crystal  space group  case  method  result  measured
CN<sub>2</sub>OS<sub>2</sub>  P2<sub>1</sub>2<sub>1</sub>2<sub>1</sub>  at a pressure of 2 GPa  r2SCAN+D3(BJ)  lattice parameter a 3.925 angstrom; b 9.232 angstrom; c 10.20 angstrom; ρ 2.159 g/cc; average nearest-neighbour interatomic distance 1.406 angstrom; shortest O–X distance (X in the first shell) 1.466 angstrom  -
Mg3Zn2O5  R-3m  at 6 GPa  DFT-r2SCAN  lattice parameter a 2.962 angstrom; c 36.16 angstrom; ρ 5.143 g/cc; average nearest-neighbour interatomic distance 2.082 angstrom; shortest Mg–X distance (X in the first shell) 2.070 angstrom; longest Mg–neighbour distance in the first coordination sphere 2.086 angstrom  -
AlB<sub>2</sub>N<sub>3</sub>  P3m1  -  DFT-r2SCAN  lattice parameter a 2.752 angstrom; c 6.763 angstrom; ρ 3.392 g/cc; average nearest-neighbour interatomic distance 1.593 angstrom; shortest N–X distance (X in the first shell) 1.522 angstrom  -
SnGe<sub>4</sub>O<sub>9</sub>  C2  -  DFT-r2SCAN  lattice parameter a 7.384 angstrom; b 11.51 angstrom; c 4.645 angstrom; ρ 5.126 g/cc; average nearest-neighbour interatomic distance 1.790 angstrom; β (conventional cell) 114.8 °  -
intermetallic LaPt<sub>2</sub>Ag<sub>2</sub>  Fmmm  -  DFT-r2SCAN  lattice parameter a 5.691 angstrom; b 5.692 angstrom; c 12.88 angstrom; ρ 11.85 g/cc; average nearest-neighbour interatomic distance 2.779 angstrom; average nearest-neighbor distance around Ag (CN = 8) 2.814 angstrom  -
Pd (palladium)  Fm-3m  -0.75% biaxial strain parallel to (111)  DFT-r2SCAN  lattice parameter a 3.900 angstrom; ρ 11.92 g/cc; average nearest-neighbour interatomic distance 2.743 angstrom; shortest Pd–X distance (X in the first shell) 2.743 angstrom; longest Pd–neighbour distance in the first coordination sphere 2.772 angstrom; ε<sub>zz</sub> (z normal to the (111) plane) 0.819 %  unstrained Pd (cubic, Fm-3m): a = 3.89 Å; unstrained Pd (fcc (A1), Fm-3m): density = 12.1 g/cm³
intermetallic Hf<sub>3</sub>Rh<sub>6</sub>Zn<sub>2</sub>Ga  Immm  at a pressure of 10 GPa  DFT-r2SCAN  lattice parameter a 4.335 angstrom; b 6.175 angstrom; c 12.99 angstrom; ρ 12.92 g/cc; average nearest-neighbour interatomic distance 2.653 angstrom; shortest Zn–X distance (X in the first shell) 2.664 angstrom  -
Y3GaSe2  Immm  -1% biaxial strain in the (001) plane  DFT-r2SCAN  lattice parameter a 3.975 angstrom; b 5.762 angstrom; c 12.75 angstrom; ρ 5.623 g/cc; average nearest-neighbour interatomic distance 2.881 angstrom; shortest Se–X distance (X in the first shell) 2.882 angstrom  -